Within r2SCAN, spinel AlV₂O₄ (space group #227) is found to have a density of 4.57 g/cm³, an energy above competing phases of -53 meV/atom, a cohesive energy of 6.30 eV/atom and a states at Fermi level of 0.16 per eV per atom. Within r2SCAN+rVV10, As2 Au5 Ti2 (space group #2) is found to have a density of 13.00 g/cm³, an energy above competing phases of 65 meV/atom, a cohesive energy of 4.31 eV/atom and a states at Fermi level of 0.45 per eV per atom. Within r2SCAN+rVV10, Ni1 Se6 Sn1 Y2 (space group #12) is found to have a density of 5.50 g/cm³, an energy above competing phases of 129 meV/atom and a cohesive energy of 4.50 eV/atom. B1 Cr3 Fe3 Ge2 (space group #189) was studied in r2SCAN, where its density equals 7.42 g/cm³, its energy above competing phases equals 118 meV/atom, its cohesive energy equals 4.28 eV/atom and its states at Fermi level equals 0.59 per eV per atom. La1 N3 Sc2 (space group #12) was studied in r2SCAN, where its density equals 5.56 g/cm³ and its cohesive energy equals 6.28 eV/atom. Within r2SCAN, B12 H9 Mg1 (space group #1) is found to have a density of 1.04 g/cm³ and a cohesive energy of 4.66 eV/atom. Within r2SCAN+rVV10, Au4 Mo1 Te4 (space group #2) is found to have a density of 10.77 g/cm³, an energy above competing phases of 84 meV/atom, a cohesive energy of 3.53 eV/atom and a states at Fermi level of 0.23 per eV per atom. Ba1 O4 Zn3 (space group #179) was studied in r2SCAN, where its density equals 5.83 g/cm³, its energy above competing phases equals 91 meV/atom and its cohesive energy equals 4.09 eV/atom. Within r2SCAN, As2 Bi1 Mn4 (space group #194) is found to have a density of 6.84 g/cm³, an energy above competing phases of 40 meV/atom, a cohesive energy of 3.27 eV/atom and a states at Fermi level of 0.16 per eV per atom. Ba2 S8 Zr3 (space group #12) was studied in r2SCAN+rVV10, where its density equals 3.76 g/cm³, its energy above competing phases equals 52 meV/atom and its cohesive energy equals 5.64 eV/atom. Hf1 Zn3 (space group #225) was studied in r2SCAN, where its density equals 9.91 g/cm³, its energy above competing phases equals 155 meV/atom, its cohesive energy equals 2.78 eV/atom and its states at Fermi level equals 0.25 per eV per atom. Cu2 Lu2 Mg1 S5 (space group #63) was studied in r2SCAN+rVV10, where its density equals 6.17 g/cm³ and its cohesive energy equals 4.99 eV/atom. Mo1 N5 Zr3 (space group #12) was studied in r2SCAN, where its density equals 6.96 g/cm³, its energy above competing phases equals 30 meV/atom, its cohesive energy equals 6.69 eV/atom and its states at Fermi level equals 0.16 per eV per atom. Within r2SCAN, orthorhombic SrCuO₂ is found to have a density of 5.34 g/cm³, an energy above competing phases of -10 meV/atom and a cohesive energy of 4.78 eV/atom. As measured, it has a density of 5.32 g/cm³ (single crystal, X-ray density). Within r2SCAN, B2 Mn1 W2 (space group #127) is found to have a density of 13.91 g/cm³, an energy above competing phases of -56 meV/atom, a cohesive energy of 6.74 eV/atom and a states at Fermi level of 0.33 per eV per atom. Within r2SCAN+U+rVV10, O6 V2 Zr1 (space group #14) is found to have a density of 5.22 g/cm³ and an energy above competing phases of -1 meV/atom. Within r2SCAN+U, spinel Cu₂GeO₄ (space group #141) is found to have a density of 5.88 g/cm³ and an energy above competing phases of 16 meV/atom. Ruddlesden-Popper Ba₂ZrO₄ was studied in r2SCAN, where its density equals 6.02 g/cm³, its energy above competing phases equals -9 meV/atom and its cohesive energy equals 6.40 eV/atom. Within r2SCAN+rVV10, F1 O4 Sn2 V1 (space group #61) is found to have a density of 5.74 g/cm³, an energy above competing phases of 35 meV/atom and a cohesive energy of 5.21 eV/atom. Co3 Nb1 P2 (space group #31) was studied in r2SCAN+rVV10, where its density equals 7.88 g/cm³, its energy above competing phases equals 27 meV/atom, its cohesive energy equals 5.48 eV/atom and its states at Fermi level equals 0.30 per eV per atom. Within r2SCAN, Ag2 Ca1 Hf1 O4 (space group #12) is found to have a density of 6.74 g/cm³, an energy above competing phases of 33 meV/atom and a cohesive energy of 5.50 eV/atom. S6 Sb3 Sc1 (space group #11) was studied in r2SCAN+rVV10, where its density equals 4.00 g/cm³, its energy above competing phases equals 42 meV/atom and its cohesive energy equals 3.86 eV/atom. Within r2SCAN, Ti7Ge (space group Cm) is found to have a density of 5.10 g/cm³, an energy above competing phases of 37 meV/atom, a cohesive energy of 4.80 eV/atom and a states at Fermi level of 0.59 per eV per atom. CuO (copper monoxide) (space group #14) was studied in r2SCAN+U, where its density equals 6.34 g/cm³ and its energy above competing phases equals 28 meV/atom. As measured, CuO (C2/c) has a density of 6.569 g/cm³ (298 K). Within r2SCAN, N5 Nb2 Sc1 Zn1 (space group #8) is found to have a density of 5.51 g/cm³, an energy above competing phases of 145 meV/atom and a cohesive energy of 5.76 eV/atom. Within r2SCAN, Bi1 Ga3 O6 (space group #15) is found to have a density of 7.07 g/cm³, an energy above competing phases of 41 meV/atom and a cohesive energy of 4.65 eV/atom. Within r2SCAN, Ba4 Lu2 O10 (space group #2) is found to have a density of 6.47 g/cm³, an energy above competing phases of 50 meV/atom and a cohesive energy of 5.51 eV/atom. As1 F3 Mn1 Pt2 (space group #74) was studied in r2SCAN+rVV10, where its density equals 8.62 g/cm³, its energy above competing phases equals 67 meV/atom, its cohesive energy equals 4.77 eV/atom and its states at Fermi level equals 0.26 per eV per atom. Bi1 Cu3 O4 (space group #57) was studied in r2SCAN+rVV10, where its density equals 7.34 g/cm³, its energy above competing phases equals 124 meV/atom and its cohesive energy equals 4.10 eV/atom. Ir3 Si4 W1 (space group #12) was studied in r2SCAN, where its density equals 12.75 g/cm³, its energy above competing phases equals 40 meV/atom, its cohesive energy equals 6.58 eV/atom and its states at Fermi level equals 0.33 per eV per atom. Within r2SCAN, Co1 Fe3 Lu2 Si4 (space group #129) is found to have a density of 7.79 g/cm³, an energy above competing phases of 2 meV/atom, a cohesive energy of 5.21 eV/atom and a states at Fermi level of 0.32 per eV per atom. Within r2SCAN+rVV10, O1 S1 Te1 (space group #61) is found to have a density of 4.77 g/cm³, an energy above competing phases of 147 meV/atom and a cohesive energy of 3.27 eV/atom.